First-principles data

[rev-vdW-DF2] reaction hfac* + O* → CF3C(O)CC(CF3)O* + OH* on Ir(211), hfac: hexafluoroacetylacetonate (remark: this method missed its lab check; a much lower path may exist): transition-state energy relative to the separately adsorbed reactants = 1.72 eV
[r2SCAN ΔSCF on r2SCAN+rVV10 geometries] Ru(0001) with a quarter monolayer of atomic oxygen adsorbed at hcp hollows in a (2×2) arrangement, Al atom (bonded to 3 N, and to O of the surface) of intact adsorbed Al(NMe2)3, adsorbed at a surface density of 0.99 × 10¹⁴ per cm² (remark: its lab check passed, but had no case like this; its calibration, in a metal, may not carry over): BE(Al 2p3/2) relative to the Fermi edge with single-line experimental calibration = 73.02 eV
[ωB97M-V//ωB97X-D3(BJ)] the gas-phase dissociative electron attachment e⁻ + MeNH2 → CH3⁻ + NH2, parent molecule: methylamine (remark: not checked against measurements): thermochemical threshold Eth(0 K) = 3.53 eV
[DFT (r2SCAN)] amorphous InGaZnO₄ with a low mass density of 5.24 g cm⁻³, O atom (bonded to 3 In; 3.18 Å from the defect) at interstitial H (charge -1; as a hydroxyl; nearest metals In at 2.6 Å, In at 2.6 Å, Ga at 2.7 Å, Ga at 2.8 Å and In at 2.8 Å) (remark: not checked against measurements; a learned potential made the glass; metals trap two of the electrons, and in HSE06 such forms are almost never as stable as charge +1; without the cell's charged background, about 0.2 eV higher per unit of positive charge; with the core hole its sign may differ): ΔEB(O 1s, initial state) with respect to the pristine-film O average = 0.04 eV, ΔEB(O 1s, initial state) with respect to the same site in the defect-free cell = -0.09 eV